At the rVV10 level, a two-dimensional crystal of orthorhombic WSeTe (Pmmn, no. 59) (1-layer) shows a cleavage energy Ecl of 0.45 J/m².
According to PBEsol+D3(BJ), trigonal BaCaAg₂As₂ (P3̄m1, no. 164) has a C33 of 69.96 GPa, a C44 of 39.48 GPa and a Hill-averaged Poisson ratio of 0.247.
According to DFT (PBEsol), a neutral O vacancy (site 5 of 5) in Sr4Ti4O11 (Pmm2) (38-atom cell, from the pure elements) has a defect formation enthalpy ΔHf of 5.75 eV.
At the DFT (PBEsol) level, triclinic MnFe₅ (P1, no. 1) shows a unit-cell edge length b of 4.557 angstrom, a lattice parameter c of 5.713 angstrom, a mass density of 9.357 g/cm³, an average nearest-neighbor distance ⟨dNN⟩ of 2.379 angstrom and a mean Mn–neighbor distance (12 nearest neighbors) of 2.410 angstrom.
According to r2SCAN meta-GGA, Ge5Sb3 (Pm-3m) has an E_f of 0.28 eV/atom.
According to DFT (PBEsol), the point defect V_Y× (site 1 of 2) in hexagonal Y₄SnN₂S (P6̄m2, no. 187) (32-atom simulation cell, with respect to the elemental phases) has a defect formation enthalpy ΔHf of 3.60 eV.
At the HSE06 hybrid DFT level, Y2Au (Pnma) shows a theoretical VBM–CBM gap of 0.00 eV.
According to DFT (PBEsol), a (100) slab of orthorhombic Mn₃Si (trimanganese silicide) (Pmmn, no. 59) (thickness t = 10.2 Å) (remark: doubtful) has a net spin moment of 0.29 μB per atom.
According to DFT (PBEsol), chalcopyrite-ordered Ga₂AsSb has an E_f of -0.21 eV/atom.
According to r2SCAN+D3(BJ), a two-dimensional crystal of monoclinic WMoS₂Se₂ (C2/m, no. 12) (1-layer) (remark: doubtful) has a CBM depth below vacuum of 3.66 eV.
At the r2SCAN+SOC level, the point defect V_Ga× (8-fold site) in tetragonal Sr₂MgPt₄Ga₃ (P4̄m2, no. 115) (40-atom host supercell) shows a N(E) within ~0.4 eV of EF of 0.396 states/eV per atom.
At the AM05 level, Ti2GaC MAX phase (P63/mmc) shows a N(E) within ~0.2 eV of EF of 0.343 states/eV per atom.
At the OFR2 level, cubic LiSr₄Fe₃O₁₂ (Im3̄m, no. 229) shows a N(E) within ~0.4 eV of EF of 0.324 states/eV per atom and a max. atomic spin moment ms of 2.403 μB.
According to BEEF-vdW, Cd3TeSe2 (C2) (remark: doubtful: it includes the strain energy of another functional's geometry) has a CdTe–CdSe mixing energy (P3121 endmembers as reference) of 11.27 meV atom⁻¹.
According to r2SCAN meta-GGA, trigonal Ta₁₀Ga₆C (P3̄1m, no. 162) has a length of lattice vector a of 7.685 angstrom and a lattice parameter c of 5.252 angstrom.
According to HSE06+D3(BJ), the point defect Na_Se in 2H β-gallium(II) selenide (1 of 16 replaced) has a theoretical electronic gap between occupied and empty levels of 0.000 eV.